First-principles data

Br-substituted AlN(0001) (6.0 NH2 replaced per nm², top Al initially 75% NH2-capped and 25% NH3-capped), reaction NH2(surface) + HBr(g) → Br(surface) + NH3(g), surface area of 1.00 nm² per cell
functional: r²SCAN+rVV10
remark: not checked against measurements; a rebuilt layer, which a real surface needn't reach; the polar slab has an unscreened field
coverage-averaged reaction energy, 0 → this coverage: -0.66 eV
ΔEr averaged over the coverage interval starting at 3.0 nm⁻² and ending at this coverage: -0.45 eV

Ru(0001) slab, initially bare, with S surface coverage of 4.0 atoms per square nanometre, reaction 1/2 S2(g) → S(surface), surface area of 0.76 nm² per cell
functional: rev-vdW-DF2//r²SCAN+rVV10
remark: r2SCAN+rVV10 missed its lab check
coverage-averaged reaction energy, 0 → this coverage: -3.45 eV
ΔEr averaged over the coverage interval starting at 1.3 nm⁻² and ending at this coverage: -3.44 eV

NH2/NH-bearing a-Si3N4 in a rearranged geometry after 2.6 NH2 → Cl substitutions per nm², reaction NH2(surface) + 1/2 Cl2(g) → Cl(surface) + 1/2 N2(g) + H2(g), surface area of 1.16 nm² per cell
functional: r²SCAN+rVV10
remark: not checked against measurements; its edge-sharing tetrahedra may be unusually reactive; one patch of a glass that a learned potential made
coverage-averaged reaction energy, 0 → this coverage: -0.40 eV

initially bare α-Al2O3(0001), after replacing 0.7 O per nm² by 2 Br each, reaction O(surface) + 2 HBr(g) → 2 Br(surface) + H2O(g), 1.37 nm² cell
functional: HSE06//r²SCAN+rVV10
remark: not checked against measurements
coverage-averaged reaction energy, 0 → this coverage: -1.65 eV

rearranged form of fluorinated β-Ga2O3(010), with terminal F and bridging F, after replacing 4.4 O per nm² by 2 F each, reaction O(surface) + 2 HF(g) → 2 F(surface) + H2O(g), 1.37 nm² cell
functional: r²SCAN+rVV10
remark: not checked against measurements; a rebuilt layer, which a real surface needn't reach
coverage-averaged reaction energy, 0 → this coverage: -1.05 eV
ΔEr averaged over the coverage interval starting at 2.9 nm⁻² and ending at this coverage: -0.87 eV

MoS2 monolayer with F on 11.5 S sites per nm², reaction S(surface) + HF(g) + 1/2 H2(g) → F(surface) + H2S(g), surface area of 1.40 nm² per cell
functional: HSE06//r²SCAN+rVV10
remark: not checked against measurements
coverage-averaged reaction energy, 0 → this coverage: 1.47 eV
ΔEr averaged over the coverage interval starting at 8.6 nm⁻² and ending at this coverage: 1.55 eV

Cu(110) slab, initially bare, with Cl surface coverage of 8.4 atoms per square nanometre, reaction 1/2 Cl2(g) → Cl(surface), surface area of 0.72 nm² per cell
functional: RPBE//r²SCAN+rVV10
remark: r2SCAN+rVV10 missed its lab check
coverage-averaged reaction energy, 0 → this coverage: -1.48 eV
ΔEr averaged over the coverage interval starting at 5.6 nm⁻² and ending at this coverage: -0.73 eV

Si(100) slab with Br surface coverage of 5.1 atoms per square nanometre, built from the bare p(2×2) surface with buckled dimers, reaction 1/2 Br2(g) → Br(surface), surface area of 1.18 nm² per cell
functional: r²SCAN+rVV10
remark: this method missed its lab check on metals
coverage-averaged reaction energy, 0 → this coverage: -2.47 eV
ΔEr averaged over the coverage interval starting at 3.4 nm⁻² and ending at this coverage: -2.45 eV

initially unmodified, bare monoclinic HfO2(-111) in which 6.9 O per square nanometre have each given way to 2 Cl, reaction O(surface) + Cl2(g) → 2 Cl(surface) + 1/2 O2(g), surface area of 1.31 nm² per cell
functional: rev-vdW-DF2//r²SCAN+rVV10
remark: not checked against measurements; a rebuilt layer, which a real surface needn't reach
coverage-averaged reaction energy, 0 → this coverage: 0.03 eV

initially bare NiSi(010) surface (Pnma, shortest axis b) at an adsorbed Br coverage of 7.1 nm⁻², reaction HBr(g) → Br(surface) + 1/2 H2(g), surface area of 1.13 nm² per cell
functional: r²SCAN+rVV10
remark: not checked against measurements; a rebuilt layer, which a real surface needn't reach; the starting surface has a lower form
coverage-averaged reaction energy, 0 → this coverage: -1.38 eV

Ge(100) slab with O surface coverage of 1.6 atoms per square nanometre, built from the bare p(2×2) surface with buckled dimers, reaction O(g) → O(surface), surface area of 1.28 nm² per cell
functional: RPBE//r²SCAN+rVV10
remark: r2SCAN+rVV10 missed its lab check on metals; a rebuilt layer, which a real surface needn't reach
coverage-averaged reaction energy, 0 → this coverage: -4.91 eV

Mo(100) slab, initially bare, with Cl surface coverage of 5.1 atoms per square nanometre, reaction Cl(g) → Cl(surface), surface area of 0.79 nm² per cell
functional: rev-vdW-DF2//r²SCAN+rVV10
remark: r2SCAN+rVV10 missed its lab check; a rebuilt layer, which a real surface needn't reach; r2SCAN+rVV10's magnetism here may be an artefact
coverage-averaged reaction energy, 0 → this coverage: -4.58 eV

TiN(111), with a full layer of O in the places of the next N, after adsorbing 19.4 F per nm², reaction 1/2 F2(g) → F(surface), 0.93 nm² cell
functional: rev-vdW-DF2//r²SCAN+rVV10
remark: not checked against measurements; a rebuilt layer, which a real surface needn't reach
coverage-averaged reaction energy, 0 → this coverage: -3.31 eV
ΔEr averaged over the coverage interval starting at 12.9 nm⁻² and ending at this coverage: -3.14 eV

2×1-reconstructed Si0.5Ge0.5(100) surface, one Cl per dimer atom, after 6.5 Cl per square nanometre are replaced by F, reaction Cl(surface) + HF(g) → F(surface) + HCl(g), surface area of 1.23 nm² per cell
functional: RPBE//r²SCAN+rVV10
remark: r2SCAN+rVV10 missed its lab check on metals; a rebuilt layer, which a real surface needn't reach; one random arrangement of the alloy
coverage-averaged reaction energy, 0 → this coverage: -0.22 eV
ΔEr averaged over the coverage interval starting at 4.9 nm⁻² and ending at this coverage: -0.22 eV

initially bare Al(110), after adsorbing 6.7 S per nm², reaction S(g) → S(surface), 0.90 nm² cell
functional: rev-vdW-DF2//r²SCAN+rVV10
remark: r2SCAN+rVV10 missed its lab check; a rebuilt layer, which a real surface needn't reach
coverage-averaged reaction energy, 0 → this coverage: -5.08 eV

initially bare anatase TiO2(101), after replacing 0.9 O per nm² by S, reaction O(surface) + H2S(g) → S(surface) + H2O(g), surface area of 1.16 nm² per cell
functional: r²SCAN+rVV10
remark: not checked against measurements
coverage-averaged reaction energy, 0 → this coverage: 0.22 eV

surface formed by adsorbing HBr on bare MgO(100) at an areal density of 2.8 nm⁻², reaction HBr(g) → HBr(surface, split or whole), surface area of 1.41 nm² per cell
functional: (RPA+rSE)@PBEsol//r²SCAN+rVV10
remark: not checked against measurements; a rebuilt layer, which a real surface needn't reach
coverage-averaged reaction energy, 0 → this coverage: -1.28 eV

F-substituted GaN(0001) (8.6 NH2 replaced per nm², top Ga initially 75% NH2-capped and 25% NH3-capped), reaction NH2(surface) + 1/2 F2(g) → F(surface) + 1/2 N2(g) + H2(g), surface area of 1.05 nm² per cell
functional: rev-vdW-DF2//r²SCAN+rVV10
remark: not checked against measurements; the polar slab has an unscreened field
coverage-averaged reaction energy, 0 → this coverage: -2.66 eV

F-covered InP(110) at a coverage of 20.4 F atoms/nm², starting from the clean surface, reaction F(g) → F(surface), surface area of 1.47 nm² per cell
functional: rev-vdW-DF2//r²SCAN+rVV10
remark: r2SCAN+rVV10 missed its lab check on metals; a rebuilt layer, which a real surface needn't reach
coverage-averaged reaction energy, 0 → this coverage: -4.44 eV

rearranged form of amorphous InGaZnO4 with OH, after replacing 0.9 OH per nm² by Cl, reaction OH(surface) + 1/2 Cl2(g) → Cl(surface) + 1/2 O2(g) + 1/2 H2(g), 1.16 nm² cell
functional: r²SCAN+rVV10
remark: not checked against measurements; one patch of a glass that a learned potential made
coverage-averaged reaction energy, 0 → this coverage: 0.63 eV

initially bare Rh(111), after adsorbing 16.1 H per nm², reaction H(g) → H(surface), 0.75 nm² cell
functional: rev-vdW-DF2//r²SCAN+rVV10
remark: r2SCAN+rVV10 missed its lab check; r2SCAN+rVV10's magnetism here may be an artefact
coverage-averaged reaction energy, 0 → this coverage: -2.91 eV

initially bare Ir(111), after adsorbing 15.7 Br per nm², reaction HBr(g) → Br(surface) + 1/2 H2(g), 0.76 nm² cell
functional: RPBE//r²SCAN+rVV10
remark: r2SCAN+rVV10 missed its lab check; a rebuilt layer, which a real surface needn't reach
coverage-averaged reaction energy, 0 → this coverage: 0.04 eV

rearranged OH-terminated amorphous SiO2 after adsorption of 4.1 HF/nm², reaction HF(g) → HF(surface, split or whole), surface area of 1.45 nm² per cell
functional: RPA@PBEsol//r²SCAN+rVV10
remark: not checked against measurements; a rebuilt layer, which a real surface needn't reach; one patch of a glass that a learned potential made
coverage-averaged reaction energy, 0 → this coverage: -0.82 eV

initially bare wurtzite ZnO(10-10), after replacing 6.0 O per nm² by 2 F each, reaction O(surface) + 2 HF(g) → 2 F(surface) + H2O(g), 1.34 nm² cell
functional: r²SCAN+rVV10
remark: not checked against measurements
coverage-averaged reaction energy, 0 → this coverage: -1.74 eV
ΔEr averaged over the coverage interval starting at 4.5 nm⁻² and ending at this coverage: -2.12 eV